Calculated properties

T-phase (P42/nmc) ZrO2 (001) film with 6 layers of metal ions and vacuum on both sides, Miller indices referred to a 3.6 × 3.6 × 5.2 Å cell, under -1.5% biaxial strain, clean surfaces | PBEsol on r2SCAN+rVV10 geometries (remark: not checked against measurements) | surface energy (mean of both faces, relative to the equally strained crystal) 1.33 J/m2 | total energy referenced to the zero-strain bulk monoclinic phase (space group P21/c) 443.9 meV per cation | excess energy of the equally strained parent bulk over the zero-strain bulk monoclinic polymorph (P21/c) 96.3 meV per cation | size of the vacuum-level shift from one face to the other 0.00 eV
T-phase (P42/nmc) Hf0.5Zr0.5O2 (001) film with 6 layers of metal ions and vacuum on both sides, Miller indices referred to a 3.6 × 3.6 × 5.2 Å cell, alternating Hf and Zr planes, 1 O adsorbed as peroxide per 26 Å² cell on each surface | r2SCAN on r2SCAN+rVV10 geometries (remark: not checked against measurements) | surface energy (mean of both faces, relative to the crystal and free O2 at 0 K) 1.47 J/m2 | formation energy relative to monoclinic P21/c bulk and gas-phase O2 at 0 K 504.4 meV per cation | bulk energy of the parent phase with respect to monoclinic P21/c bulk 113.7 meV per cation | ΔE_rxn for bare film + O2 → surface peroxide, per O added (negative if exothermic) 0.062 eV | size of the vacuum-level shift from one face to the other 0.00 eV
a free-standing (110) film of 10 cation layers cut from polar orthorhombic (Pca21) HfO2, polar axis c, bare | LDA on r2SCAN+rVV10 geometries (remark: not checked against measurements) | surface energy (mean of both faces) 1.88 J/m2 | energy with respect to the bulk monoclinic (P21/c) phase 475.6 meV per cation | bulk energy of the parent phase with respect to monoclinic P21/c bulk 48.6 meV per cation | size of the vacuum-level shift from one face to the other 0.01 eV